First-principles data

Calculations on the (10-11) face of MgPd$_{3}$Au$_{3}$ (space group P6$_{3}$/m) (thickness t = 7.6 Å) with DFT-PBEsol yield a WF of 4.6 eV. With DFT-r2SCAN, we obtain for Ba$_{2}$LaYSe$_{4}$ (space group P2/m) a density of states N(E) averaged over approximately E$_{F}$ ± 0.4 eV of 0.398 states/eV per atom. With DSH+SOC, we obtain for a neutral S-on-Se antisite (next to 3 Hf) in HfPtS2Se2 (space group P3m1) (24-atom cell) a calculated maximum bandgap in the neighbourhood of the Fermi energy of 0.938 eV and a calculated energy of the lowest unoccupied state relative to the highest occupied state of 0.938 eV. Calculations on neutral B$_\text{i}$ in Cr$_{4}$BiSe$_{8}$ (space group R-3m) (simulation box of 26 atoms) with DFT-r2SCAN yield a displacement d$_{max}$ of the most displaced host atom of 0.396 Å.